DFT results

With HSE06, we obtain for a pair made of a Si-on-C antisite and a Si-on-C antisite in 4H-SiC (4H polytype, charge +1, spin 1/2, on the hexagonal site of C and the hexagonal site of C, about Cs symmetry, nucleus: Si with 4 Si at 2.17 to 2.22 Å, part of the defect and with the most spin, mean of 2 alike) an atomic spin population (Voronoi partitioning) of 0.167 electrons, a PAW-sphere s spin population of the atom of 0.005 electrons, a p-orbital spin population in the atom's PAW sphere of 0.082 electrons and an atomic d spin population ρd (PAW sphere) of 0.011 electrons. With DD-PBE0 on HSE06 geometries, we obtain for a pair made of Y substituting for Hf and F substituting for O in m-HfO2 (charge -1, spin 1/2, on the O site with 3 Hf at a mean 2.08 Å, about C1 symmetry, nucleus: Hf with 7 O at 2.04 to 2.24 Å, 3.53 Å from the atom with the most spin) an atomic spin population (Voronoi partitioning) of 0.010 electrons.